Computed values

r²SCAN+rVV10 gives CH3F adsorbed on bare Cu(111) (coverage 1.14 per nm², intact) a shortest adsorbate–surface F–Cu distance of 2.46 angstrom, a maximum change in C–F bond length upon adsorption of 0.018 angstrom and a maximum change in C–H bond length upon adsorption of -0.002 angstrom.

DD-r²SCAN + one-dimensional multiphonon theory with HSE06 coupling gives a substitutional Pd impurity (Pd_Si) in diamond cubic silicon (total magnetic moment 0 μB for q = +2 and 1 μB for q = +1) (remark: such values missed their lab check badly, and real capture can be far faster) a direct NMP hole capture cross section, 300 K, charge state +1 of 2.1e-16 cm².